HfNb3Ti2N6 (hafnium niobium titanium nitride) (No. 156)
functional: HSE
volume per atom: 10 Å3/atom

BaMgAg (P-6m2)
functional: HSE
near-Fermi-level density of states (DOS, window half-width ≈ 0.2 eV): 0.592 states/eV per atom
mean carrier speed at the Fermi energy: 5.893 10⁵ m/s